Calculated properties

Within DD-PBE0 on r²SCAN geometries, an extra Zn atom in amorphous SrTiO3 (charge +2, Fermi level at mid-gap, mean over cells' lowest sites) (remark: not checked against measurements; a learned potential made the glass) is found to have a solution energy relative to a free Zn atom of -2.34 eV.
The band of the C-H stretch of CH3 bonded to O (the 2nd highest in wavenumber of 3 such; one mode per cell) at the reacting site before the step OMe* + H* → MeOH (earlier: MeOH dissociates at a bond to H) on bare Ir(111) (1.0 nm² cell) was studied in r²SCAN+rVV10 (remark: such values missed their lab check in r2SCAN+rVV10), where its harmonic frequency equals 2850 cm-1, its anharmonic frequency (Morse estimate) equals 2698 cm-1 and its harmonic frequency of the deuterated isotopologue (D replacing H) equals 2102 cm-1.
Within PBEsol with a finer k-mesh on r²SCAN+rVV10 geometries, a ferroelectric o-phase (Pca21) Hf0.5Zr0.5O2 (001) layer between two grounded Ti-terminated TiN (111) contacts (8 cation planes thick, ordered alloy, rock-salt TiN strained to fit the film, abrupt single-domain model, polarization counted from cubic fluorite, with Nb in place of the metal of the electrode's first plane at its top interface) (remark: not checked against measurements) is found to have an energy of the up-polarized state relative to the down-polarized state of -0.33 J/m^2.
aqueous HF/H3O⁺ cleavage of the Ge–Ge bond in Ge(OH)3–GeH3, a cluster model for germanium (3 more waters included explicitly, 1 mol dm⁻³ etchant with its components already associated, proceeds associatively) was studied in B3LYP-D4/C-PCM (remark: this method missed its lab check; ωB97M-V's barriers for Ge and SiGe are far above those from measured etch rates), where its G(top) − G(bottom) at 25 °C for the two points that set the ωB97M-V barrier equals 188.7 kJ mol⁻¹.